When three-coordinated Si defect (2 × N, 1 × O neighbors) near the interface of Si(001) with Si₄O₅N₂ (1.9 Å into the amorphous Si4O5N2 from interface 1, total charge 0, reaction: Si-H + H2S → Si-SH + H2) is calculated with HSE06 (remark: one path at one site in one model; an end point may not be fully relaxed; not checked against measurements), the energy of the initial state with respect to a lone neutral passivated site and a free H₂S molecule is 0.18 eV and the E_TS − [E(neutral passivated site) + E(H₂S, gas)] is 2.48 eV.